DFT results

Within DFT-r2SCAN, an O atom (bonded to 3 In and 1 Ga; 2.78 Å from the defect) at interstitial H (charge +1; as a hydroxyl; nearest metals In at 2.6 Å, In at 2.6 Å, In at 2.8 Å, Ga at 3.3 Å and In at 3.3 Å) in amorphous-phase InGaZnO$_4$ (remark: not checked against measurements; a learned potential made the glass; without the cell's charged background, about 0.2 eV higher per unit of positive charge; with the core hole its sign may differ) is found to have an O 1s binding energy shift without final-state effects, relative to the O average in the defect-free film of 0.52 eV and a change in the atom's initial-state O 1s binding energy on introducing the defect of 0.27 eV.